formula; space group; case; functional; remark; result
LiCrP₂O₇; P2₁, no. 4; As on the O site (As_O) (site 1 of 7), site fraction 1/28; DFT-LDA; -; "total spin magnetic moment of the cell 11 Bohr magnetons; largest atomic spin magnetic moment 2.787 Bohr magnetons"
K₃MoO₃F₃; R3, no. 146; Cl on the O site (Cl_O), site fraction 1/12; r2SCAN+rVV10; -; total spin magnetic moment of the cell 1 Bohr magnetons
MgHgZn₂Se₄; I4̄2m, no. 121; Cu on the Zn site (Cu_Zn), site fraction 1/8; DFT-LDA; doubtful; "total spin magnetic moment of the cell 0.276 Bohr magnetons; largest atomic spin magnetic moment 0.085 Bohr magnetons"
hexagonal InGaO₃; -; Pb on the In site (Pb_In), 16.7% Pb substitution; HSE06 hybrid DFT; doubtful; "total spin magnetic moment of the cell 0.500 Bohr magnetons; largest atomic spin magnetic moment 0.167 Bohr magnetons"
inverse spinel Co₂TiO₄; Imma, no. 74; neutral Ti on the Co site (Ti_Co) (4-fold site), 28-atom simulation cell; r2SCAN meta-GGA; "not the ground state; doubtful"; total spin magnetic moment of the cell 19 Bohr magnetons
KMnCO₃F; P6̄c2, no. 188; neutral K vacancy (V_K), 42-atom simulation cell; r2SCAN meta-GGA; not the ground state; "total spin magnetic moment of the cell 29 Bohr magnetons; largest atomic spin magnetic moment 4.217 Bohr magnetons"
NaAuI₄O₁₂; P1, no. 1; Zr on the I site (Zr_I) (site 2 of 4), site fraction 1/8; r2SCAN+D3(BJ)-ATM; -; "total spin magnetic moment of the cell 1 Bohr magnetons; largest atomic spin magnetic moment 0.287 Bohr magnetons"
SrMg2Ti2O7; Imm2; neutral O vacancy (next to 1 Mg and 2 Ti), 24-atom cell; r2SCAN meta-GGA; doubtful: the moment doesn't fit the electron count, so bands are partly filled on this k-mesh; "total spin magnetic moment of the cell 1.875 Bohr magnetons; largest atomic spin magnetic moment 0.312 Bohr magnetons"